Y3Pd2 [R-3] by linear response in r2SCAN -> EPC constant λ 0.71
Cu3MgV4O14 [P1] by r2SCAN+U -> fully quasiharmonic direction-averaged coefficient of linear thermal expansion at 300 K (r²SCAN+U) -1.2 ×10⁻⁶ K⁻¹, fraction of the positive contribution to thermal expansion canceled by modes with negative Grüneisen parameters at 300 K (r2SCAN+U) 133 %
Gd5Ru2O12 [C2/m] by DFT-HSE06 -> computed minimum direct band gap 2.11 eV, computed band gap in the presence of spin-orbit coupling 2.09 eV
Y2SiTe [R-3m] by r2SCAN+rVV10 -> enthalpy of formation -1.3 eV atom⁻¹
chalcopyrite silver thioaluminate, temperature: 300 by DFT-HSE06 -> lattice thermal conductivity along the c axis at 300 K (BTE, HSE06) 1.34 W/mK
SrFeIrO6 [P312] by DFT-r2SCAN -> maximum local magnetic moment 2.16 μB, μ0M 0.00 T
ZrGe2O6 [P-31m] by DFT-HSE06 -> computed band gap 5.4 eV
Ta2VO6 [P42/mnm] by DFT-r2SCAN -> maximum local magnetic moment 2.06 μB, μ0M 0.00 T, energy of the lowest non-ferromagnetic order relative to the ferromagnetic state -16 meV per magnetic atom